First-principles data

[r²SCAN] FrCsTeCl6 (F-43m): hole effective mass (harmonic mean over directions) = 2.348 mₑ, enthalpy of mixing ΔH_mix from the Fm-3m end members Fr2TeCl6 and Cs2TeCl6 = 0.505 meV atom⁻¹
[v2-sregTM] AlGa2LaMg (I-4m2, No. 119): density of electronic states g(E) within roughly 0.2 eV on either side of the Fermi level = 0.478 states/eV per atom
[r²SCAN] Cu3PtNiSc3 (P-62c, No. 190): formation energy per atom = -0.5 eV per atom
[MACE-MPA-0 (machine-learned potential)] Bi3Ni (Pnma, No. 62), (010) surface plane, 4.1 Å film (remark: doubtful): surface energy per unit area = 0.4 J m⁻²
[r²SCAN] Cu2TeSe3 (Cc), (010) surface, 5.7 Å film: average nearest-neighbor distance ⟨dNN⟩ = 2.419 Å, vertical distance between the film's topmost and bottommost nuclei = 4.133 Å, shortest interatomic distance d_min = 2.358 Å
[r2SCAN+D3(BJ)] Zn5Cd2MgO8 (Pm, No. 6), neutral Zn vacancy (site 2 of 5), 32-atom cell, from the pure elements (remark: doubtful: it includes the strain energy of another functional's geometry): formation enthalpy = 6.0 eV
[GGA-PBEsol] Ba2TaRuO6 (P4/mmm), neutral C interstitial, 30-atom cell: density of electronic states g(E) within roughly 0.4 eV on either side of the Fermi level = 0.160 states/eV per atom, spin polarization ratio near the Fermi energy = -25.52 %, total spin magnetic moment of the cell = 0.999 μB, maximum site-projected spin moment = 0.409 μB
[GGA-PBEsol] wolframite-type ScTaO4 (P2/c), Lu substituting for Ta, 25% Lu: total spin magnetic moment of the cell = 2 μB, maximum site-projected spin moment = 0.281 μB
[r2SCAN+SOC] PtCaSi (P2_13, No. 198), Sn dopant on a Si site, 1 in 16: ΔE_sub = 0.9 eV
[GAM] GaAuZr6 (Pm-3, No. 200), Zn dopant on a Ga site, 1 in 4: density of electronic states g(E) within roughly 0.4 eV on either side of the Fermi level = 1.025 states/eV per atom
[r2SCAN+rVV10] Ga6InAs4Sb3 (P1, No. 1), neutral Sb on the As site (site 1 of 4), 28-atom cell, from the pure elements: formation enthalpy = 0.5 eV
[r²SCAN] Rh5NbZr6 (Immm, No. 71), (001) surface plane, 13.7 Å film: density of electronic states g(E) within roughly 0.2 eV on either side of the Fermi level = 0.709 states/eV per atom
[r2SCAN+rVV10] ZrHf2S3Se3 (R3, No. 146), Bi dopant on a Zr site, 1 in 4: cell length a = 6.470 Å, unit-cell parameter c = 17.98 Å, ⟨dNN⟩ (dopant site, 6-fold coordination) = 2.816 Å, change in cell volume per atom = 0.910 %
[SCAN+rVV10] AlBP2 (Pmn2_1, No. 31), (100) surface plane, 12.1 Å film (remark: doubtful: it includes the strain energy of another functional's geometry): surface energy per unit area = 0.7 J m⁻²
[HSE03] alpha-tellurium dioxide (P4_12_12, No. 92), (100) surface plane, 12.1 Å film: computed band gap = 3.9 eV; vs experimental value: bulk TeO2 (α, P41212): optical gap = 3.75 eV
[HSE] VCuZn6 (P4/mmm), neutral Zn-on-V antisite, 32-atom cell: density of electronic states g(E) within roughly 0.4 eV on either side of the Fermi level = 0.244 states/eV per atom, spin polarization ratio near the Fermi energy = 9.43 %, total spin magnetic moment of the cell = 6.617 μB, maximum site-projected spin moment = 2.312 μB
[r2SCAN-L] Sn2Sr3O7 (Cmcm, No. 63) (remark: doubtful: it includes the strain energy of another functional's geometry): formation energy per atom = -2.5 eV per atom
[PET-OMat-S (machine-learned potential)] Nb4Pd7Pt5 (Cm): G_VRH = 88.59 GPa, Young's modulus E in the Hill approximation = 234.2 GPa, Γ-point frequency of the computational cell's topmost phonon branch = 209.3 cm⁻¹, enthalpy of mixing ΔH_mix from the Pmmn end members NbPt3 and NbPd3 = -28.69 meV atom⁻¹, νH = 0.322, longitudinal wave velocity of the polycrystalline aggregate = 4.952 km s⁻¹
[PBEsol+D3(BJ)] LaHCl2 (R3m, No. 160), neutral Cu interstitial, 28-atom cell, from the pure elements (remark: doubtful: it includes the strain energy of another functional's geometry): formation enthalpy = 3.0 eV
[r²SCAN] Au2NiFe (P4mm, No. 99), Co dopant on a Ni site, 1 in 8 (remark: doubtful: it relaxed to a cell whose proportions differ from the given one's by over 8%): density of electronic states g(E) within roughly 0.4 eV on either side of the Fermi level = 0.531 states/eV per atom, spin polarization ratio near the Fermi energy = -51.32 %, total spin magnetic moment of the cell = 32.93 μB, maximum site-projected spin moment = 3.260 μB
[DFT-LDA] NiMgSi (Pnma, No. 62), Co dopant on a Ni site, 1 in 8: density of electronic states g(E) within roughly 0.4 eV on either side of the Fermi level = 0.368 states/eV per atom
[HSE] ordered Zr0.5Ti0.5O2 (Pmn2_1, No. 31): volume = 13 Å³/atom
[r²SCAN] Ba2Ga3Si (P-6m2), (11-20) surface, 4.3 Å film: computed band gap = 0.0 eV
[r²SCAN] InZn2AuLa (I-4m2, No. 119), (100) surface plane, 8.7 Å film: vacuum work function = 3.8 eV
[DFT-LDA] NiRh2Ru7 (P3m1, No. 156), Co dopant on a Ru site (site 5 of 7), 14.3% Co: density of electronic states g(E) within roughly 0.4 eV on either side of the Fermi level = 1.118 states/eV per atom, spin polarization ratio near the Fermi energy = -0.72 %, total spin magnetic moment of the cell = 1.561 μB, maximum site-projected spin moment = 1.284 μB
[DFT-LDA] KBH4 (P42/nmc), (001) surface, 16.3 Å film: VBM depth below vacuum = 6.7 eV
[MVS] Cr (Im-3m), Pb substituting for Cr, 1 in 32: density of electronic states g(E) within roughly 0.4 eV on either side of the Fermi level = 0.725 states/eV per atom
[PET-OMat-S (machine-learned potential)] Cr4MoNb (F-43m, No. 216): volume = 14 Å³/atom
[DFT-LDA] LaInF6 (Fm-3m), neutral La interstitial, 32-atom cell: computed maximum gap around the Fermi energy = 4.622 eV, computed energy gap between occupied and unoccupied states = 0.000 eV
[rSCAN] Sn3S4Se2, isolated sheet: computed maximum gap around the Fermi energy = 1.312 eV, computed energy gap between occupied and unoccupied states = 1.312 eV
[PET-OMat-S (machine-learned potential)] Y4LaSe5 (R-3m, No. 166), neutral N interstitial, 30-atom cell, from the pure elements: formation enthalpy = -1.2 eV
[GGA-PBEsol] RhCr8 (I4/mmm, No. 139), (101) surface plane, 5.4 Å film: vacuum work function = 4.3 eV